formula	case	method	remark	most stable defect charge state at the valence-band edge of 4H-SiC [e]	stable charge state at the CBM of 4H-SiC [e]
O_i near the SiO$_{2}$/4H-SiC(1$\bar{1}$00) interface	d = 0.1 Å from interface 2 into a-SiO$_{2}$, bonding: 3 Si (q = +2), 2 Si (q = -2)	HSE06	one site in one model; shallow levels aren't counted; includes a wider rearrangement of the stack; its rebonding leaves an atom further out short of a bond; the defect moves or rebonds away from this site; its depth differs with its charge	2	-2